First-principles data

AlTa5Si2 [Fmmm], Sn_Al, 1 in every 4 substituted / HSE06 / density of states within about 0.4 eV of the Fermi level: 0.226 states/eV per atom
ordered Mg0.2Zn0.8 [C2/m], In_Zn (site 1 of 2), 1 in every 24 substituted / LDA (remark: doubtful) / density of states within about 0.4 eV of the Fermi level: 0.296 states/eV per atom
HfSnSe2Te2 [P3m1] / LDA / density of states within about 0.4 eV of the Fermi level: 0.246 states/eV per atom
Zr5Sb3S [P-31m], neutral V_S, 54-atom host supercell / r2SCAN / density of states within about 0.4 eV of the Fermi level: 0.521 states/eV per atom
Ni2ZrSi2 [I4/mmm], Cu_Ni, 1 in every 10 substituted / r2SCAN / density of states within about 0.4 eV of the Fermi level: 0.517 states/eV per atom
CoIr4La2As3 [P-4m2], neutral As_Ir (site 1 of 3), 30-atom host supercell / r2SCAN / density of states within about 0.4 eV of the Fermi level: 0.419 states/eV per atom / spin polarisation near the Fermi level: -14.94 % / net spin moment of the cell: 7.543 μB / largest spin moment on one atom: 2.148 μB
Hf3ZrTiN5 [R3m], neutral Zr vacancy, 40-atom cell / PBEsol / density of states within about 0.4 eV of the Fermi level: 0.292 states/eV per atom
GaCr2Ti2S8 [Imm2], neutral V_Ti, 26-atom host supercell / r2SCAN+rVV10 (remark: doubtful: the average over energy may be far from the value at the Fermi level itself, and can even change the other way) / density of states within about 0.4 eV of the Fermi level: 0.124 states/eV per atom / spin polarisation near the Fermi level: 62.14 %
TaSnSe2 [P63/mmc], V substituting for Ta, 1 in 8 / r2SCAN / density of states within about 0.4 eV of the Fermi level: 0.398 states/eV per atom
TiMo5Ge2 [P-4m2] / HSE06 / density of states within about 0.4 eV of the Fermi level: 0.371 states/eV per atom
FeCuGe4 [Fmmm], Mo substituting for Fe, 1 in 4 / MS2 / density of states within about 0.4 eV of the Fermi level: 0.442 states/eV per atom
ZnIr3 [I4/mmm], Cd_Zn, 1 in every 8 substituted / optB88-vdW / density of states within about 0.4 eV of the Fermi level: 0.636 states/eV per atom
Zr2CoPtCu2Al2 [P-4m2] / vdW-DF-C09 / density of states within about 0.4 eV of the Fermi level: 0.594 states/eV per atom
PtGe2 [Pnnm] / PBEsol / density of states within about 0.4 eV of the Fermi level: 0.372 states/eV per atom
Pt7Rh5 [C2/m], Al_Pt (next to 6 Pt and 6 Rh), 1 in every 21 substituted / HSE06 / density of states within about 0.4 eV of the Fermi level: 0.983 states/eV per atom
Sn2AgPd9 [P4/mmm], neutral C_i, 24-atom host supercell / optPBE-vdW / density of states within about 0.4 eV of the Fermi level: 0.538 states/eV per atom